Computed values

Task: estimate the PBEsol on HSE06 geometries result for interstitial H (charge -1; 6.0 Å into the amorphous SiO2 from the interface; nearest its centre are H at 0.0 Å, Si at 1.5 Å and O at 2.2 Å) in a stack of SiO2 film on the Si(111) substrate (remark: atoms' shifts narrowly missed their lab check; one small model of the interface).
Answer: initial-state contribution to the defect-induced Si 2p binding-energy shift ΔEB of an individual atom 3.6 Å from the defect center (algebraically higher of 2 distinct shifts at that distance) -0.42 eV, change in initial-state O 1s binding energy caused by the defect at one atom 3.6 Å from its centre -0.50 eV and change in initial-state O 1s binding energy caused by the defect at one atom 3.7 Å from its centre -0.44 eV